| Formula | Symmetry | Case | Functional | Reciprocal of the direction-averaged inverse hole effective mass [m_0] | Energy difference ΔE with respect to the unstrained lattice [meV atom⁻¹] | Mean in-plane normal stress in the tension-positive convention [GPa] |
|---|---|---|---|---|---|---|
| copper(I) cyanide (CuCN) | P6mm | -1.2% biaxial strain in the (11-20) plane | r2SCAN | 2.079 | 5.317 | -4.346 |